monoclinic Ba2CaTaO6 [C2/m, no. 12] (biaxially strained by -1% in the (001) plane) was studied in MS1, where its volume equals 15 Å³ per atom.
Within r²SCAN+D3(BJ), trigonal Ag8CuSn3 [P3m1, no. 156] is found to have a volume of 19 Å³ per atom.
Pt5Ag4 [I4/mmm] was studied in LAK, where its computed band gap equals 0.0 eV.
Mn2IrCo2PtAl2 [Imma] was studied in DFT (PBEsol), where its energy of formation equals -0.5 eV per atom.
TlAgMnSnI6 [R3] was studied in DFT-LDA, where its volume equals 33 Å³ per atom.
Ba3FeTa2O9 [P-3m1] was studied in r²SCAN+rVV10, where its largest spin moment on one atom equals 3.682 μB.
Within r2SCAN meta-GGA, trigonal Pb3SeTe2 [P-3m1, no. 164] is found to have an energy of formation of -0.6 eV per atom.
Within r2SCAN meta-GGA, hexagonal LaSeH [P-6m2, no. 187] (with the lattice vectors of LuSeH) is found to have a median energy of the optical transitions of 5.938 eV.
C2H7NS [Cc] (at 1.5 GPa) was studied in rVV10, where its mean electron mass equals 1.16 electron masses.
Within r2SCAN meta-GGA, rhombohedral KInF3 [R3, no. 146] is found to have a mean electron mass of 0.75 electron masses.
Li2Ge2Se3 [C2/m] was studied in r2SCAN meta-GGA, where its median energy of the optical transitions equals 3.088 eV.
tetragonal VMn2Si [P4/mmm, no. 123] (biaxially strained by +1.5% in the (001) plane) was studied in PBEsol+SOC, where its density of states within about 0.2 eV of the Fermi level equals 0.795 states/eV per atom, its largest spin moment on one atom equals 0.565 μB and its largest orbital moment on one atom, in size equals 0.011 μB.
Within r2SCAN meta-GGA, monoclinic Fe2Pd8Co [C2/m, no. 12] is found to have a density of states within about 0.4 eV of the Fermi level of 0.709 states/eV per atom, a spin polarisation near the Fermi level of -54.56 % and a largest spin moment on one atom of 3.451 μB.
Within PBEsol+D3(BJ), TeAsCl [P3m1] is found to have an energy of formation of -0.4 eV per atom.
triclinic C6H4ClNO2 [P-1, no. 2] was studied in HISS, where its mean electron mass equals 1.50 electron masses.
trigonal Sn4GeSi7 [P3m1, no. 156] was studied in DFT-LDA (remark: doubtful: it includes the strain energy of another functional's geometry), where its energy of formation equals 0.2 eV per atom.
orthorhombic CaCu2HfS4 [I222, no. 23] (at a pressure of 3 GPa) was studied in HSE06 hybrid DFT, where its computed band gap equals 1.0 eV.
TiRuSi [Pnma] was studied in DFT-LDA, where its density of states within about 0.4 eV of the Fermi level equals 0.598 states/eV per atom.
Zr2PdNiSi4 [Pm] was studied in PET-OMat-S (machine-learned potential), where its lowest optical phonon at the zone centre (negative if imaginary) equals -29.64 cm⁻¹.
Within PBEsol0, trigonal TiZrSnSe6 [P312, no. 149] is found to have a computed band gap of 1.0 eV.
tetragonal Mn3Fe3Co2Pt2 [P4mm, no. 99] was studied in DFT (PBEsol), where its volume equals 12 Å³ per atom.
Within HSE06 hybrid DFT, tetragonal Nb2Co3Al [P4/mmm, no. 123] (biaxially strained by +4.5% in the (110) plane) is found to have a computed band gap of 0.0 eV.
trigonal NiO (nickelous oxide) [P3m1, no. 156] was studied in DFT (PBEsol), where its net moment equals 0.8 μB per atom.
Within optB86b-vdW, CuHgF5 [C2/m] is found to have a net moment of 0.1 μB per atom.